DFT results

r2SCAN gives an Yb(Ta) center in a-Ta2O5 (mean over sites, Fermi level at the valence band's top, against fcc Yb and bcc Ta) (remark: the same calculation in HSE06 failed its lab check; a learned potential made the glass; a lower structure may be missing) an E_f (q = -2) of 5.07 eV.
r2SCAN predicts that a B(i) center in a-InGaZnO4 (mean over sites, Fermi level at the valence band's top, against α-rhombohedral B) (remark: the same calculation in HSE06 failed its lab check; a learned potential made the glass; only 1 of 6 sites gave a value) has an E_f (q = +1) of -2.22 eV.